DFT results

Calculations on a Zn atom (neighbours O at 1.98, 2.03 and 2.09 Å; H at 1.71 Å; nearest metal Zn at 3.02 Å; 1.71 Å from the defect) at an O vacancy holding one H (charge -1; as H on metal; the missing O was bonded to 1 In, 1 Ga and 1 Zn; nearest metals Zn at 1.8 Å, In at 2.4 Å, Ga at 2.8 Å, In at 2.9 Å and Zn at 3.0 Å) in InGaZnO4 (amorphous, low density, 5.53 g/cm³) with HSE06 on r²SCAN geometries (remark: such values missed their lab check; a learned potential made the glass; metals trap two of the electrons, and in HSE06 such forms are almost never as stable as charge +1; includes a lasting rearrangement of the glass) yield a zinc-67 quadrupolar coupling C_Q of 14.8 MHz and a quadrupole asymmetry parameter η of 0.82.